Computed values

compound & space group & theory & result \\
\hline
CdHgZn$_3$S$_3$Te$_2$ & Cm, monoclinic & Stillinger-Weber (force field) & shear modulus (VRH average) 28.49 GPa; Hill-averaged Young's modulus 76.02 GPa; highest Γ-point phonon frequency of the simulation cell 435.3 cm^-1; mixing energy relative to Cd$_2$Zn$_3$S$_3$Te$_2$ and Hg$_2$Zn$_3$S$_3$Te$_2$ in the Cm structure -1.419 meV per atom; Hill-averaged Poisson ratio 0.334; longitudinal wave speed c$_L$ in a polycrystal 4.470 km s⁻¹ \\
ordered ZnS$_{0.6}$Te$_{0.4}$ & I-4m2, tetragonal & Stillinger-Weber (force field) & shear modulus (VRH average) 26.62 GPa; Hill-averaged Young's modulus 72.35 GPa; C$_{11}$ 164.8 GPa; C$_{12}$ 59.98 GPa; C$_{13}$ 64.27 GPa; C$_{33}$ 92.90 GPa \\
In$_4$AlP$_2$Sb$_3$ & R3m, rhombohedral & BEEF-vdW & shear modulus (VRH average) 22.16 GPa; Hill-averaged Young's modulus 56.78 GPa; C$_{11}$ 75.80 GPa; C$_{12}$ 29.25 GPa; C$_{13}$ 23.15 GPa; C$_{33}$ 86.07 GPa \\
ScInO3 & Pna21 & MACE-MPA-0+D3(BJ) (machine-learned potential) & shear modulus (VRH average) 75.90 GPa; Hill-averaged Young's modulus 198.3 GPa; highest Γ-point phonon frequency of the simulation cell 615.3 cm^-1; Hill-averaged Poisson ratio 0.306; longitudinal wave speed c$_L$ in a polycrystal 6.860 km s⁻¹; shear sound speed (polycrystalline) 3.627 km s⁻¹ \\